{"compound": "BiRh2La2", "system": "slab cut parallel to the (100) plane, approximately 8 Å thick, indexed in the ordered unit cell, with Ce on the outermost La sites", "method": "GGA-PBEsol", "spin polarization ratio near the Fermi energy [%]": 79.59, "maximum spin magnetic moment on a single atom [Bohr magnetons]": 0.606}
{"compound": "monoclinic NiMg4O5", "space_group": "C2/m, No. 12", "system": "(100) slab, t_film = 4.3 Å", "method": "r²SCAN", "surface energy [J/m^2]": 3.44}
{"compound": "orthorhombic AlIn3As2Sb2", "space_group": "Fmm2, No. 42", "system": "V_As^{0}, 32 atoms per supercell, pure elements as reference", "method": "MS-B86bl", "remark": "doubtful: it includes the strain energy of another functional's geometry", "defect formation energy [eV]": 2.52}
{"compound": "triclinic Hg7CdS3Te5", "space_group": "P1, No. 1", "system": "V_S^{0} (site 2 of 3), 32 atoms per supercell, pure elements as reference", "method": "TM", "remark": "doubtful: it includes the strain energy of another functional's geometry", "defect formation energy [eV]": 0.71}
{"compound": "orthorhombic AlCu2Ag", "space_group": "Pmmn, No. 59", "system": "(100) slab, t_film = 6.4 Å", "method": "r²SCAN", "surface energy [J/m^2]": 1.30}
{"compound": "trigonal Ni3Sr2", "space_group": "P-3m1, No. 164", "system": "(10-10) slab, t_film = 14.0 Å", "method": "r²SCAN", "nearest-neighbor distance averaged over all atoms [Å]": 2.506, "slab thickness between the outermost nuclei [Å]": 12.80, "smallest interatomic separation [Å]": 2.340}
{"compound": "BaSr2Fe3O9", "space_group": "P-3m1", "method": "PET-OMat-S (machine-learned potential)", "compression modulus [GPa]": 122}
{"compound": "trigonal NiCo2TaSi5", "space_group": "P3m1, No. 156", "system": "(11-20) slab, t_film = 7.6 Å", "method": "HSE06", "density of electronic states g(E) within roughly 0.2 eV on either side of the Fermi level [states/eV per atom]": 0.296}
{"compound": "NaLi2LaP2", "space_group": "P-3m1", "system": "(11-20) surface, 10.7 Å film", "method": "LDA+SOC", "surface energy [J/m^2]": 1.04}
{"compound": "rhombohedral AlPtLa2", "space_group": "R3m, No. 160", "system": "Sn_Al, 1 out of 8", "method": "rev-vdW-DF2", "remark": "doubtful: it includes the strain energy of another functional's geometry", "energy of substitution [eV]": 0.06}
{"compound": "orthorhombic Cu3FeSc4", "space_group": "Pmmm, No. 47", "method": "PBEsol+DMFT", "largest screened d-shell local moment in the paramagnetic phase [Bohr magnetons]": 0.338, "largest unscreened (instantaneous) d-shell local moment [Bohr magnetons]": 1.722, "QP mass enhancement": 1.111}
{"compound": "HfTi3Mn2", "space_group": "P4/mmm", "method": "MACE-MPA-0 (machine-learned potential)", "ΔE_f [eV per atom]": -0.16}
{"compound": "SnSi5C4Ge2", "space_group": "Pmm2", "system": "As substituting for C (site 1 of 4), 1 in 16", "method": "r²SCAN", "unit-cell parameter a [Å]": 3.461, "unit-cell parameter b [Å]": 3.455, "lattice parameter c [Å]": 14.78, "mean dopant-site bond length (CN = 4) [Å]": 2.344, "lattice volume change on a per-atom basis [%]": 3.025}
{"compound": "monoclinic Pb6S5", "space_group": "C2/m, No. 12", "system": "(110) slab, t_film = 11.8 Å", "method": "HSE06", "remark": "doubtful: it includes the strain energy of another functional's geometry", "surface energy [J/m^2]": 0.23}
{"compound": "Ti4Pt2SiGe3", "space_group": "Amm2", "method": "GGA-PBEsol", "ΔE_f [eV per atom]": -0.78}
{"compound": "tetragonal NiPtCa2N", "space_group": "P4/mmm, No. 123", "system": "Pd_Pt, 1 out of 6", "method": "SG4", "density of electronic states g(E) within roughly 0.4 eV on either side of the Fermi level [states/eV per atom]": 0.405}
{"compound": "tetragonal Ga2ZnO4", "space_group": "I4_1/amd, No. 141", "system": "Ag_Ga, 1 out of 8", "method": "HSE06", "calculated E_LUMO − E_HOMO [eV]": 1.483, "total spin moment m_s of the cell [Bohr magnetons]": 2, "maximum spin magnetic moment on a single atom [Bohr magnetons]": 0.749}
{"compound": "rhombohedral PtPd2Co", "space_group": "R3m, No. 160", "method": "EAM (force field)", "mean atomic volume [Å3/atom]": 13.9}
{"compound": "Sr2Ag2NiO2Se2", "space_group": "I4/mmm", "system": "(100) surface, 5.9 Å film", "method": "HSE06", "remark": "doubtful: it includes the strain energy of another functional's geometry", "surface energy [J/m^2]": 0.95}
{"compound": "triclinic In3AlFe6Si6", "space_group": "P1, No. 1", "method": "SevenNet-0 (machine-learned potential)", "polycrystalline transverse sound velocity [km s⁻¹]": 2.369, "Debye temperature from elastic constants [K]": 334.2}
{"compound": "Ba5Ca", "space_group": "P4/mmm", "system": "neutral He interstitial, 24-atom cell, Ca-rich", "method": "GGA-PBEsol", "defect formation energy [eV]": 0.74}
{"compound": "trigonal BeBaAsH", "space_group": "P3m1, No. 156", "method": "GGA-PBEsol", "G_Hill [GPa]": 44.71, "VRH-averaged elastic modulus E [GPa]": 107.0, "elastic tensor component C11 [GPa]": 126.2, "elastic tensor component C12 [GPa]": 24.09, "elastic tensor component C13 [GPa]": 33.24, "elastic tensor component C33 [GPa]": 96.65}
{"compound": "hexagonal NiScLaP2", "space_group": "P6_3mc, No. 186", "method": "GGA-PBEsol", "remark": "doubtful: the average over energy may be far from the value at the Fermi level itself, and can even change the other way", "density of electronic states g(E) within roughly 0.4 eV on either side of the Fermi level [states/eV per atom]": 0.257}
{"compound": "hexagonal CuNiSrSi", "space_group": "P-6m2, No. 187", "system": "(11-20) slab, t_film = 6.1 Å", "method": "GGA-PBEsol", "density of electronic states g(E) within roughly 0.2 eV on either side of the Fermi level [states/eV per atom]": 0.816}